First-principles data

According to MACE-MPA-0 (machine-learned potential), Tl3I2Br in P-6m2 has a VRH shear modulus G of 5.26 GPa, an aggregate Young's modulus Y (VRH) of 13.99 GPa, an elastic stiffness constant C11 of 17.07 GPa, an elastic stiffness constant C12 of 10.95 GPa, an elastic stiffness constant C13 of 10.65 GPa and an elastic stiffness constant C33 of 26.23 GPa.
At the PET-OMAD-S (machine-learned potential) level, InGaS2 in P4/mmm shows a VRH shear modulus G of 22.12 GPa, an aggregate Young's modulus Y (VRH) of 59.74 GPa, an elastic stiffness constant C11 of 95.55 GPa, an elastic stiffness constant C12 of 52.74 GPa, an elastic stiffness constant C13 of 50.13 GPa and an elastic stiffness constant C33 of 102.1 GPa.
According to Stillinger-Weber (force field), Cd₂HgS₂Se in Imm2, No. 44 has a VRH shear modulus G of 32.13 GPa, an aggregate Young's modulus Y (VRH) of 81.62 GPa, a Hill-averaged Poisson ratio of 0.270, a longitudinal wave speed cL in a polycrystal of 4.096 km s⁻¹, a transverse acoustic velocity vT in polycrystalline form of 2.298 km s⁻¹ and a Debye characteristic temperature from elastic data of 257.5 K.
According to DFT (PBEsol), BaPbF6 in R-3m has a VRH shear modulus G of 19.84 GPa, an aggregate Young's modulus Y (VRH) of 52.79 GPa, an elastic stiffness constant C11 of 80.60 GPa, an elastic stiffness constant C12 of 40.36 GPa and an elastic stiffness constant C13 of 28.29 GPa.
At the DFT (r2SCAN) level, AlN (aluminium nitride) shows a VRH shear modulus G of 133.7 GPa, an aggregate Young's modulus Y (VRH) of 331.5 GPa, an elastic stiffness constant C11 of 411.8 GPa, an elastic stiffness constant C12 of 139.5 GPa and an elastic stiffness constant C13 of 105.8 GPa. In experiments on it, the shear modulus is 130.8 GPa, the Young's modulus is 350 GPa (hexagonal, ceramic), the C11 is 419 GPa (wurtzite, ultrasonics), the C12 is 140 GPa (hexagonal, single crystal, extracted by fitting measured SAW data, surface acoustic wave velocities) and the C13 is 99 GPa (wurtzite, 298 K).
At the DFT (PBE) level, HfOS in P213 shows a VRH shear modulus G of 58.17 GPa, an aggregate Young's modulus Y (VRH) of 153.7 GPa, an elastic stiffness constant C11 of 219.2 GPa, an elastic stiffness constant C12 of 105.3 GPa and an elastic stiffness constant C44 of 58.99 GPa.
According to SevenNet-l3i5 (machine-learned potential), Cs₃Bi (tricesium bismuthide) in Fm3̄m, No. 225 has a VRH shear modulus G of 6.76 GPa, an aggregate Young's modulus Y (VRH) of 18.22 GPa, an elastic stiffness constant C11 of 25.27 GPa, an elastic stiffness constant C12 of 17.30 GPa, an elastic stiffness constant C44 of 9.63 GPa and a Hill-averaged Poisson ratio of 0.348.
At the MACE-MPA-0 (machine-learned potential) level, BaSrTi2O6 in Fm-3m shows a VRH shear modulus G of 107.4 GPa, an aggregate Young's modulus Y (VRH) of 267.2 GPa, an elastic stiffness constant C11 of 299.5 GPa, an elastic stiffness constant C12 of 111.3 GPa, an elastic stiffness constant C44 of 117.3 GPa and a Hill-averaged Poisson ratio of 0.244.